Calculated properties

Task: estimate the DFT-LDA result for BiPdSb (P-1).
Answer: bulk modulus B 77 GPa

Q: What does PBE+D3(BJ) give for Al4As3P (P-43m)?
A: The bulk modulus B is 76 GPa.

Q: What does rev-vdW-DF2 give for MoWS2Se2 (P-6m2)?
A: The bulk modulus B is 55 GPa.

Task: estimate the PET-OMat-S (machine-learned potential) result for AuCoSi2 (Pmn21).
Answer: bulk modulus B 145 GPa

Q: What does PET-OMat-S+D3(BJ) (machine-learned potential) give for W2Se3Te (Pmn21)?
A: The bulk modulus B is 53 GPa.

Q: What does DFT (PBE) give for face-centered cubic Pd?
A: The bulk modulus B is 169 GPa.
As measured, it has a bulk modulus of 184 GPa (fcc).

Task: estimate the PET-OMat-S (machine-learned potential) result for InAlSc2N4 (Cm).
Answer: bulk modulus B 192 GPa

Q: What does PET-OMAD-S (machine-learned potential) give for PdSeS (P21/c)?
A: The bulk modulus B is 38 GPa.

Task: estimate the PET-OMat-S (machine-learned potential) result for HgCd2S2Se (P3m1).
Answer: bulk modulus B 49 GPa

Q: What does DFT (PBE) give for BaSr2TiSn2O9 (P-3m1)?
A: The bulk modulus B is 148 GPa.

Q: What does Stillinger-Weber (force field) give for Hg2SSe (Pmn21)?
A: The bulk modulus B is 59 GPa.

Task: estimate the DFT (PBE) result for Ru3Rh (Pm-3m).
Answer: bulk modulus B 298 GPa

Q: What does DFT (PBE) give for Cd3ZnS4 (P-43m)?
A: The bulk modulus B is 57 GPa.

Q: What does MACE-MPA-0+D3(BJ) (machine-learned potential) give for Al2Ga2InP5 (Pm)?
A: The bulk modulus B is 87 GPa.

Task: estimate the PET-OMAD-S (machine-learned potential) result for HfZrSi2 (Pmn21).
Answer: bulk modulus B 140 GPa

Task: estimate the PET-OMat-S (machine-learned potential) result for CdZnLi2P2 (P-4m2).
Answer: bulk modulus B 56 GPa